Calculated properties

[r2SCAN+U] cobalt metavanadate (CoV₂O₆) (space group C2/c): E_f = -2.1 eV atom⁻¹
[r2SCAN] ScPt2Cu (space group Fm-3m): E_f = -0.8 eV atom⁻¹
[r2SCAN] Al₂C₂Gd (space group P-3m1): E_f = -0.4 eV atom⁻¹
[r2SCAN+U+rVV10] Br₆TiV (space group P4₂/m): E_f = -1.2 eV atom⁻¹
[r2SCAN] AsCuK₂ (space group Cmcm): E_f = -0.5 eV atom⁻¹
[r2SCAN] LiSrNbS4 (space group I-4): E_f = -1.5 eV atom⁻¹
[r2SCAN+U] Ba₅Co₅O₁₄ (space group P-3m1): E_f = -2.0 eV atom⁻¹
[r2SCAN+rVV10] Pb4Br5Cl3 (space group Pm): E_f = -1.2 eV atom⁻¹
[r2SCAN] Li3LaCrN3 (space group P-31m): E_f = -0.9 eV atom⁻¹
[r2SCAN+rVV10] CdEuSb₂ (space group I4/mmm): E_f = -0.7 eV atom⁻¹
[r2SCAN] CCs₃O₈V (space group Cm): E_f = -1.8 eV atom⁻¹
[r2SCAN] potassium tetrafluoropalladate(II) (K₂PdF₄) (space group I4/mmm): E_f = -2.4 eV atom⁻¹
[PBE0] Ba4Bi3F17 (space group R-3): E_f = -3.3 eV atom⁻¹
[PBE] TaCoB (space group Pnma): E_f = -0.6 eV atom⁻¹
[r2SCAN+rVV10] CrCsNaO₄ (space group P6₃): E_f = -2.1 eV atom⁻¹
[r2SCAN] LiEu2CuSb2 (space group P-6m2): E_f = -1.0 eV atom⁻¹
[r2SCAN+U] Rb2CaVF6 (space group Fm-3m): E_f = -3.4 eV atom⁻¹
[HSE06+D3] KOH·H2O (space group P21): E_f = -1.3 eV atom⁻¹ [observed: KOH(H2O) (phase not stated): formation enthalpy -179 kcal/mol, or -1.294 eV/atom (298.15 K)]
[r2SCAN] Fe₇Ni (space group Im-3m): E_f = 0.0 eV atom⁻¹
[r2SCAN] Li₅NaO₃ (space group R-3m): E_f = -1.8 eV atom⁻¹
[r2SCAN+U] Fe₃O₁₂Ra₃Sr₂ (space group R3): E_f = -2.2 eV atom⁻¹
[PBE+U] Na2CoF6 (space group P42/mnm): E_f = -2.5 eV atom⁻¹
[r2SCAN+U] CoLiO₉P₃ (space group P2₁2₁2₁): E_f = -2.4 eV atom⁻¹
[PBE] F₁₃Hf₂Tl₅ (space group P2/m): E_f = -2.8 eV atom⁻¹